Calculated properties

Task: estimate the GGA-PBEsol result for a 2D sheet of SSeW.
Answer: theoretical band-gap energy 1.71 eV

Q: What does DFT-LDA give for ordered InSe0.5S0.5 [P-6m2]?
A: The Voigt–Reuss–Hill shear modulus is 16.72 GPa, the Hill Young's modulus EH is 42.73 GPa, the elastic stiffness coefficient c11 is 77.36 GPa, the elastic stiffness coefficient c12 is 27.58 GPa and the elastic stiffness coefficient c13 is 16.56 GPa.

Task: estimate the HSE06@PBE result for K2P4S7 [C2/c].
Answer: theoretical band-gap energy 2.38 eV

Task: estimate the GGA-PBEsol result for KO2SSb [P4mm].
Answer: formation energy from the elements -0.97 eV atom⁻¹